Simulation summary

low-density a-InGaZnO4 model with ρ = 4.75 g·cm⁻³, In atom (neighbours O at 2.10, 2.11 and 2.19 Å; nearest metal Ga at 3.35 Å; 2.1 Å from the defect) with the most spin in its sphere at an O vacancy holding one H (charge 0; as H on metal; the missing O was bonded to 2 In and 1 Zn; nearest metals In at 2.1 Å, Zn at 2.2 Å, In at 2.4 Å, Ga at 3.1 Å and Ga at 3.8 Å) by r2SCAN (remark: a learned potential made the glass; it may ionize in a larger cell; this form is never the stable one in HSE06) => net s spin on the atom (in its PAW sphere) 0.214 electrons, net p spin on the atom (in its PAW sphere) 0.077 electrons, net d spin on the atom (in its PAW sphere) -0.002 electrons